Simulation summary

Within RPBE on rescaled r²SCAN geometries, a free-standing (010) slab, 0.62 nm thick, of orthorhombic Si2Ti (Fddd) (a < b < c, 9 atomic layers thick, both surfaces Si-terminated and cut 0.72 Å above the next Ti layer, ordered H adlayer of 4.9 atoms/nm² on the top surface) (remark: not checked against measurements) is found to have an adsorption energy per H atom relative to ½ H2 (negative = bound, no ZPE) of -0.25 eV.
A free-standing (101) slab, 1.12 nm thick, of tetragonal Al2Cu (I4/mcm) (18-atomic-layer slab, Al-terminated on both sides, unrelaxed spacing of 0.34 Å to the subsurface Cu layer, ordered H adlayer of 4.3 atoms/nm² on the top surface) was studied in RPBE on rescaled r²SCAN geometries (remark: not checked against measurements; for the clean film: partly reconstructed from the ideal cut), where its adsorption energy per H atom relative to ½ H2 (negative = bound, no ZPE) equals -0.19 eV.